| formula | case | method | remark | result |
|---|---|---|---|---|
| gaseous ZrCpCl3 | 10 Pa in a N2 background of 100 Pa | unimolecular rate theory on PBE0-D3(BJ) | the same calculation in ωB97M-V missed its lab check on main-group rates | log10 of an upper bound on the total one-step unimolecular decomposition rate in s⁻¹ (100 °C) -37.7; log10 of an upper bound on the total one-step unimolecular decomposition rate in s⁻¹ (200 °C) -25.7; log10 of an upper bound on the total one-step unimolecular decomposition rate in s⁻¹ (300 °C) -17.9; log10 of an upper bound on the total one-step unimolecular decomposition rate in s⁻¹ (400 °C) -12.4; temperature at which an upper bound on the total one-step unimolecular decomposition rate reaches 0.01 s⁻¹ 740 °C |
| bare alpha-Al2O3 (0001) | Al atom (bonded to 3 C, and to 3 O of the surface) of intact adsorbed AlMe3, at a coverage of 0.73/nm² | r2SCAN on r2SCAN+rVV10 geometries | at best metastable, as a reacted form is lower | Bader charge of Al (ground state) 2.44 e; Bader charge of Al (with the core hole, counting its charge) 2.56 e; adsorbate's gain of Bader electrons with the core hole (which overstates the charge transfer) 0.31 |
| hydroxylated wurtzite ZnO(0001) with 5.6 bridging OH per nm², after adsorbing 7.4 HF per nm² | 1.08 nm² supercell | r2SCAN+rVV10 | a rebuilt layer, which a real surface needn't reach; the polar slab has an unscreened field | mean Bader charge (added H bonded to 1 O) 0.65 e; mean H-O bond length (added H bonded to 1 O) 0.983 Å |
| fluorinated monoclinic ZrO2(-111), with 18.0 F per nm² | reaction Zr* + 4 F* + 2 H(Me2amd)(g) → Zr vacancy + ZrF2(Me2amd)2(g) + 2 HF(g) (Me2amd = N,N'-dimethylacetamidinate) at a top Zr atom (originally bonded to already come out onto the surface, 6.4 Å from its site, and has 6 F), in a rebuilt form of the surface, 1.33 nm² cell | RPBE//r2SCAN+rVV10 | r2SCAN+rVV10 missed its lab check on which materials etch; the surface has many rebuilt forms, and lower ones may exist; the surface is metastable, as it has a lower form | overall reaction energy per atom removed 2.31 eV |